Within DFT-LDA, the (001) surface plane of Sr2Pb in No. 62 (10.1 Å slab) is found to have an EA of 1.7 eV.

Within GGA-PBEsol, Sc substituting for W in WAs2 in C2/m (1 in 12) is found to have a substitution energy of -2.1 eV.

ZrFeZn4 in No. 216 was studied in GGA-PBEsol, where its D(E) averaged from about 0.4 eV below to about 0.4 eV above E_F equals 0.248 states/eV per atom.

The (110) surface plane of Ti3MoCu2 in No. 123 (8.9 Å slab) was studied in r2SCAN+SOC, where its vacuum work function equals 4.4 eV.